{"formula": "CuAgBa2Te2F2", "sg": "P-4m2, No. 115", "case": "neutral V(F) (site 2 of 2), vs. pure elements, 32 atoms/cell", "xc": "HSE06 hybrid DFT", "remark": "doubtful: it includes the strain energy of another functional's geometry", "defect formation energy [eV]": 6.30}